Computed values

Pt7Bi (space group Fm-3m) by r²SCAN => number of electrons in occupied 5d states per Pt atom 9.0, occupied Pt 5d band center relative to the Fermi level -3.22 eV, number of electrons in occupied 6s states per Bi atom 1.8, occupied Bi 6s band center relative to the Fermi level -11.48 eV, number of electrons in occupied 6p states per Bi atom 2.8, occupied Bi 6p band center relative to the Fermi level -6.02 eV
PrBi2O4I (space group P4/mmm) by r²SCAN => number of electrons in occupied 5d states per Pr atom 1.1, occupied Pr 5d band centre relative to the VBM -3.00 eV, number of electrons in occupied 6s states per Bi atom 1.8, occupied Bi 6s band centre relative to the VBM -8.69 eV, number of electrons in occupied 6p states per Bi atom 1.5, occupied Bi 6p band centre relative to the VBM -3.55 eV
Zn2GaSbO6 (space group R3) by r²SCAN => number of electrons in occupied 5s states per Sb atom 0.7, occupied Sb 5s band centre relative to the VBM -8.19 eV, number of electrons in occupied 5p states per Sb atom 1.1, occupied Sb 5p band centre relative to the VBM -4.87 eV, number of electrons in occupied 2p states per O atom 5.1, occupied O 2p band centre relative to the VBM -2.65 eV
La2PtZn4Ga3 (space group P-4m2) by r²SCAN => number of electrons in occupied 5d states per La atom 2.4, occupied La 5d band center relative to the Fermi level -2.35 eV, number of electrons in occupied 4f states per La atom 0.2, occupied La 4f band center relative to the Fermi level -1.65 eV, number of electrons in occupied 5d states per Pt atom 9.2, occupied Pt 5d band center relative to the Fermi level -3.13 eV
Cu7Zn4Ge (space group P-1) by r²SCAN => number of electrons in occupied 4p states per Ge atom 3.6, occupied Ge 4p band center relative to the Fermi level -4.46 eV
YPtAl6 (space group P4/mmm) by r²SCAN => number of electrons in occupied 4d states per Y atom 2.1, occupied Y 4d band center relative to the Fermi level -2.45 eV, number of electrons in occupied 5d states per Pt atom 9.0, occupied Pt 5d band center relative to the Fermi level -4.84 eV, number of electrons in occupied 3p states per Al atom 2.2, occupied Al 3p band center relative to the Fermi level -3.68 eV
C5H4AgN2O6Re (space group P2_1/c) by r2SCAN+rVV10 => number of electrons in occupied 4d states per Ag atom 9.8, occupied Ag 4d band centre relative to the VBM -1.85 eV, number of electrons in occupied 5d states per Re atom 3.9, occupied Re 5d band centre relative to the VBM -5.92 eV, number of electrons in occupied 2p states per C atom 2.3, occupied C 2p band centre relative to the VBM -6.24 eV
Cr2AsSe (space group P-6m2) by r²SCAN => number of electrons in occupied 4p states per Se atom 4.7, occupied Se 4p band center relative to the Fermi level -4.42 eV
Ag3Ga8Al2 (space group C2/m) by r²SCAN => number of electrons in occupied 3p states per Al atom 1.9, occupied Al 3p band center relative to the Fermi level -4.57 eV
RbPt4O8 (space group R-3m) by r²SCAN => number of electrons in occupied 4p states per Rb atom 6.0, occupied Rb 4p band center relative to the Fermi level -11.81 eV, number of electrons in occupied 5d states per Pt atom 7.8, occupied Pt 5d band center relative to the Fermi level -5.25 eV, number of electrons in occupied 2p states per O atom 4.8, occupied O 2p band center relative to the Fermi level -6.00 eV
NiGeS3 (space group C2/m) by r2SCAN+rVV10 => number of electrons in occupied 3d states per Ni atom 8.7, occupied Ni 3d band centre relative to the VBM -1.38 eV, number of electrons in occupied 4s states per Ge atom 1.2, occupied Ge 4s band centre relative to the VBM -10.61 eV, number of electrons in occupied 4p states per Ge atom 2.2, number of electrons in occupied 3p states per S atom 4.5
MgAu5Al (space group P4/mmm) by r²SCAN => number of electrons in occupied 5d states per Au atom 9.7, occupied Au 5d band center relative to the Fermi level -4.91 eV, number of electrons in occupied 3p states per Al atom 2.6, occupied Al 3p band center relative to the Fermi level -4.25 eV